Calculated properties

With DFT-r2SCAN, we obtain for cubic La6C2SnSb (Fm-3m, cubic) a density of states within about 0.2 eV of the Fermi level of 0.610 states/eV per atom, a shear modulus (Hill average) of 42.69 GPa, a Young's modulus (Hill average) of 105.5 GPa, an elastic constant C11 of 138.1 GPa, an elastic constant C12 of 30.69 GPa and an elastic constant C44 of 36.60 GPa.
Calculations on tetragonal Be2CuInTe4 (I-42m, tetragonal) with DFT-PBEsol yield a hole mass (harmonic mean over directions) of 0.217 m_e, a shear modulus (Hill average) of 27.86 GPa, a Young's modulus (Hill average) of 71.58 GPa, an elastic constant C11 of 80.31 GPa and an elastic constant C12 of 42.30 GPa.
With DFT-HSE06, we obtain for cubic PtCuGaMg (F-43m, cubic) a volume of 14.7 Å³/atom.
With MACE-MPA-0 (machine-learned potential), we obtain for Hf5Zr3N8 (P2/m) (-1.5% biaxial strain in the (001) plane) an energy relative to the unstrained cell of 7.100 meV/atom and a mean in-plane stress, positive in tension of -6.481 GPa.
Calculations on monoclinic SO3 (P2_1/c, monoclinic) (+4.5% [001]/[010] shear strain) with r2SCAN+D3(BJ) yield a mean distance to the nearest neighbour of 1.458 Å, a shortest distance from O to its first shell of neighbours of 1.401 Å and a longest distance from O to its first shell of neighbours of 1.630 Å.
Calculations on monoclinic HfS3 (P2_1/m, monoclinic) (-1.5% [100] uniaxial strain) with rev-vdW-DF2 yield a mean electron mass of 0.65 m_e.
Calculations on rhombohedral FeCl2F6 (R-3, rhombohedral) (cell parameters taken from OsCl2F6) with OFR2 yield a net moment of 0.22 μB/atom.
With DFT-HSE06, we obtain for anti-Ruddlesden–Popper Ca4As2O (-1.5% biaxial strain parallel to (100)) a calculated band gap of 1.89 eV.
Calculations on triclinic C6H8Al2O4 (P-1, triclinic) with DD-r2SCANH yield a calculated band gap of 5.25 eV.
With DFT-HSE06, we obtain for orthorhombic Ga2STe2 (Imm2, orthorhombic) (+1.5% biaxial strain parallel to (100)) a calculated smallest direct gap of 2.368 eV, an energy relative to the unstrained cell of 2.256 meV/atom and a mean in-plane stress, positive in tension of 0.918 GPa.
Calculations on cubic FeAg3 (Pm-3m, cubic) with DFT-PBEsol (remark: not the ground state) yield a lowest optical phonon at the zone centre (negative if imaginary) of 108.7 cm⁻¹.
Calculations on monoclinic RuCu2O2F4 (C2/m, monoclinic) with DFT-PBEsol yield a mean electron mass of 1.43 m_e.